Calculated properties

At the rev-vdW-DF2 on r²SCAN+rVV10 geometries level, one triplet O2 molecule in SiO2 with an amorphous structure (at one cell's bottleneck, in a ring of 9 Si and 9 O atoms, centred 2.66 Å from the nearest atom of the undisturbed glass, closest contact O to O 2.73 Å) (remark: not checked against measurements; a learned potential made the glass; the search can miss sites where the gas takes an electron or reacts) shows a barrier to permeation (highest point of the easiest path through the glass, relative to the free gas) of 0.01 eV and a barrier to diffusion (highest point of the easiest path through the glass, relative to the lowest site) of 0.22 eV. According to r²SCAN+rVV10, one Xe atom in hydrogenated amorphous silicon carbonitride (SiCN:H) with 39% H (modelled as Si36N22C28H54) (at one cell's bottleneck, in a ring of 13 Si, 10 C and 3 N atoms, centred 1.63 Å from the nearest atom of the undisturbed glass, closest contact Xe to H 2.60 Å) (remark: not checked against measurements; the glass is a bond-switching model) has a barrier to permeation (highest point of the easiest path through the glass, relative to the free gas) of 1.46 eV, a barrier to diffusion (highest point of the easiest path through the glass, relative to the lowest site) of 1.69 eV and a zero-point correction to the barrier to permeation of 0.01 eV.